When conduction electrons in Ca<sub>3</sub>Ga<sub>2</sub>As<sub>4</sub> (calcium gallium arsenide) (Pnnm) is calculated with HSE06 + SOC, the highest power factor normalised by the relaxation time at 300 K is 12 ×10¹⁰ W/(m K² s), the highest power factor normalised by the relaxation time at 600 K is 26 ×10¹⁰ W/(m K² s) and the highest power factor normalised by the relaxation time at 900 K is 39 ×10¹⁰ W/(m K² s).

When RbTaCl<sub>6</sub> (rubidium tantalum chloride) (C2/c) is calculated with r2SCAN+rVV10 (remark: without LO-TO splitting), the highest-frequency Γ mode without LO–TO splitting is 381 cm^-1.